Computed values

## PbFCl-type BaFI, (100) surface plane, 9.2 Å film
DFT (PBEsol) results
calculated band gap: 3.74 eV

## ordered W0.5Mo0.5Pt in Pmm2, orthorhombic
rSCAN results
bulk modulus: 311 GPa

## MgCdO2 in P4/mmm
r2SCAN+D4 results
remark: doubtful: it includes the strain energy of another functional's geometry
energy of mixing from CdO and MgO in the Fm-3m structure: 169.8 meV/atom

## ordered Sn0.5Si0.5O2 in Cmmm, orthorhombic, (010) surface plane, 6.5 Å film
DFT (PBE) results
surface energy: 0.88 J/m2

## ordered CdS0.5Se0.5 in P-4m2, tetragonal
PET-OMat-S+D3(BJ) (machine-learned potential) results
elastic constant C44: 21.90 GPa
Poisson's ratio (Hill average): 0.370
longitudinal speed of sound in a polycrystal: 3.776 km/s
transverse speed of sound in a polycrystal: 1.712 km/s
elastic Debye temperature: 191.8 K

## CsOs2O6 in Fd-3m, cubic, neutral V_{Cs} center, 36-atom cell
rev-vdW-DF2 results
remark: doubtful: the average over energy may be far from the value at the Fermi level itself, and can even change the other way
density of states within about 0.4 eV of the Fermi level: 0.607 states/eV per atom

## Cr2Ru2N in P4/mmm, tetragonal
MACE-MPA-0 (machine-learned potential) results
volume: 11.3 Å³/atom

## CsZr2As2 in I4/mmm, (100) surface, 4.5 Å film
DFT (PBE) results
remark: doubtful: it includes the strain energy of another functional's geometry
surface energy: 0.97 J/m2

## Si8GeCSn6 in Cm
PET-MAD-S 1.6 (machine-learned potential) results
transverse speed of sound in a polycrystal: 2.760 km/s
elastic Debye temperature: 318.7 K

## ordered YTa0.5Nb0.5O4 in C2, monoclinic, Hf_{Y} center (site 2 of 2), 1 in 4
r2SCAN meta-GGA results
net spin moment of the cell: 0.999 μB
largest spin moment on one atom: 0.730 μB

## In3P2Sb in Imm2, orthorhombic
PET-OMat-S (machine-learned potential) results
volume: 29.5 Å³/atom

## Ti3Ta3Ru4Cu2 in P-3m1, trigonal, (10-10) surface plane, 7.6 Å film
r2SCAN meta-GGA results
remark: doubtful: it includes the strain energy of another functional's geometry
surface energy: 2.56 J/m2